Ru2ScBa3O9 [P-3m1, no. 164] was studied in MACE-MPA-0 (machine-learned potential), where its shear modulus (Hill average) equals 73.58 GPa, its Young's modulus (Hill average) equals 189.2 GPa, its Poisson's ratio (Hill average) equals 0.286, its longitudinal speed of sound in a polycrystal equals 6.167 km/s, its transverse speed of sound in a polycrystal equals 3.376 km/s and its elastic Debye temperature equals 467.6 K.